First-principles data

compound	space group	system	method	result
Ta$_2$VRh$_3$Ni$_6$	C2/m	-	PET-OMat-S (machine-learned potential)	polycrystalline shear modulus in the Voigt-Reuss-Hill approximation 105.0 GPa; Young's modulus (Voigt–Reuss–Hill average) 271.8 GPa; Γ-point frequency of the computational cell's topmost phonon branch 254.1 cm^-1; ΔE$_{mix}$ vs. P4/mmm VRhNi$_2$ and P4/mmm TaRhNi$_2$ 6.309 meV per atom; ν$_H$ 0.294; isotropic aggregate V$_P$ 5.580 km/s
WRu$_3$CoSi$_5$(110)	P4mm	slab thickness = 8.2 Å	SG4	DOS near E$_F$ (about ±0.2 eV) 0.536 states/eV per atom
AgGa$_7$	Fm$\bar{3}$m	point defect C$_\text{i}^{×}$, supercell of 32 atoms	r2SCAN	DOS near E$_F$ (about ±0.4 eV) 0.361 states/eV per atom
BaRuIrAs$_2$	-	thin (100)-oriented layer, ca. 8 Å thick, outermost ruthenium exchanged for rhodium	r2SCAN	theoretical band gap E$_g$ 0.0 eV
Zr$_4$S$_3$OH$_4$Br$_4$	R3m	-	r2SCAN+D3(BJ)	volume 18 A^3/atom
InNiO$_3$(11$\bar{2}$0)	R3c	slab thickness = 5.2 Å	PBEsol	surface energy 1.0 J m-2
Ag$_3$Zn$_3$Al$_2$(010)	C2/m	slab thickness = 11.4 Å	MACE-MPA-0 (machine-learned potential)	surface energy 0.7 J m-2
Hf2PdCu2	P4/mbm	Cd substituting for Pd, 1 in 6	r2SCAN+rVV10	DOS near E$_F$ (about ±0.4 eV) 0.702 states/eV per atom
V$_2$Pd(100)	P4/nmm	slab thickness = 4.4 Å	LDA	DOS near E$_F$ (about ±0.2 eV) 0.988 states/eV per atom
Sr2Pt3ZnGe4	C222	Sn substituting for Ge (site 3 of 3), 1 in 12	r2SCAN	DOS near E$_F$ (about ±0.4 eV) 0.386 states/eV per atom
BaAu$_2$SnSb(100)	I$\bar{4}$m2	slab thickness = 7.1 Å	PBEsol	DOS near E$_F$ (about ±0.2 eV) 0.537 states/eV per atom
Mo$_3$Cu$_4$Al$_4$	Cm	point defect Au$_\text{Cu}$ (site 4 of 4), 1-in-12 replacement	AM05	DOS near E$_F$ (about ±0.4 eV) 0.536 states/eV per atom
ZnGaSnSb3	Imm2	(010) surface, 8.9 Å film	HSE12+SOC	theoretical min. direct gap 0.619 eV
GdPt$_2$Ge$_2$	P4/nmm	-	r2SCAN	formation energy from the elements -0.9 eV atom⁻¹
LiLa$_2$SbO$_6$	P2$_1$/c	-	PBEsol	theoretical width of the largest electronic gap close to E$_F$ 4.121 eV; theoretical occupied-unoccupied gap 4.121 eV
RhPtNiAl3	P4mm	neutral Rh vacancy, 24-atom cell	r2SCAN	DOS near E$_F$ (about ±0.4 eV) 0.400 states/eV per atom